Calculated properties

* rhombohedral Zn5Se4S [R3m]: r2SCAN mean electron effective mass 0.15 m_e